DFT results

[r2SCAN+rVV10] shorted capacitor with a tetragonal BaTiO₃ (001) ferroelectric layer (P4mm) on SrRuO₃(001) and under SrMoO₃(001), each electrode SrO-terminated at the film, 17 cation planes thick, ending in TiO2, cubic perovskite SrRuO3 and cubic perovskite SrMoO3 strained to fit the film, abrupt single-domain model, polarized away from the top interface, planes counted from the interface that the polarization points away from (remark: not checked against measurements): out-of-plane polar shift between the cation and anion sublattices at cation layer 13 = 0.13 Å, out-of-plane polar shift between the cation and anion sublattices at cation layer 14 = 0.11 Å, out-of-plane polar shift between the cation and anion sublattices at cation layer 15 = 0.13 Å, out-of-plane polar shift between the cation and anion sublattices at cation layer 16 = 0.12 Å, out-of-plane polar shift between the cation and anion sublattices at cation layer 17 = 0.09 Å